First-principles data

vdW-DF-C09 gives a nanosheet of PH$_4$I (P4/nmm) (1 layer) an electron affinity (EA) of 2.4 eV.

r²SCAN+D3(BJ)-ATM predicts that the (11-20) face of CdCaPH (P6$_3$mc) (8.4 Å film) has an electron affinity (EA) of 2.6 eV.

HSE06 gives the (100) face of AgCaAsO$_4$ (I-4) (11.1 Å film) an electron affinity (EA) of 3.5 eV.

PBEsol+D3 predicts that the (10-11) face of magnesium zinc nitride MgZn$_2$N$_2$ (P-3m1) (12.8 Å film) has an electron affinity (EA) of 3.3 eV.

HSE06 predicts that the (100) face of radium beryllium phosphide RaBe$_2$P$_2$ (I4/mmm) (11.3 Å film) has an electron affinity (EA) of 3.2 eV.

r²SCAN+D3(BJ)-ATM gives the (001) face of barium arsenide BaAs$_3$ (P2$_1$/c) (8.5 Å film) an electron affinity (EA) of 3.2 eV.

WC predicts that the (100) face of copper indium aluminum sulfide Cu$_2$InAlS$_4$ (I-42m) (5.4 Å film) has an electron affinity (EA) of 3.6 eV.

HSE06 predicts that the (001) face of lanthanum chromium oxide La$_2$CrO$_6$ (C2/c) (12.0 Å film) has an electron affinity (EA) of 2.7 eV.

HSE12s predicts that the (11-20) face of MnBaP$_2$Se$_8$ (P-3) (9.1 Å film) (remark: doubtful) has an electron affinity (EA) of 5.6 eV.

LDA predicts that the (100) face of sodium cadmium titanium oxide Na$_2$CdTiO$_4$ (I-4) (10.2 Å film) has an electron affinity (EA) of 4.0 eV.

TASK gives the (100) face of magnesium niobium sulfide MgNb$_2$S$_4$ (Pnnm) (14.3 Å film) an electron affinity (EA) of 4.2 eV.

PBEsol gives the (010) surface of Cu2HgSiSeTe3 (Cm) (8.5 Å film) (remark: doubtful: the cells may differ in a second way, such as a distortion that only some of them made, so their differences needn't come from the stated change) an electron affinity (EA) of 4.2 eV.